DFT results

At the PBEsol level, Co3Mn3Ge2Te4 (No. 187) (remark: the magnetic order is undecided) shows a max. atomic moment of 2.38 μ_B, a saturation magnetization of 0.10 T, a magnitude of the spin polarisation P at the Fermi energy of 47 % and an energy of the lowest non-ferromagnetic order relative to the ferromagnetic state of -1 meV per magnetic atom.
According to r²SCAN, LaCoGe (No. 129) has a max. atomic moment of 1.48 μ_B, a saturation magnetization of 0.00 T and a magnitude of the spin polarisation P at the Fermi energy of 0.00 %.